crystal & case & functional & remark & Cl 2p3/2 XPS binding energy referred to the vacuum level of the surface before adsorption and calibrated to a single measured peak [eV] \\
\hline
clean Si(100)-p(2×2) with buckled dimers & Cl atom (bonded to Al, and to Si of the surface; one of 2 alike) of intact adsorbed AlMeCl2, coverage 0.85 per nm² & PBEsol ΔSCF on r²SCAN+rVV10 geometries & its lab check passed, but had no case like this; at best metastable, as a reacted form is lower & 204.75 \\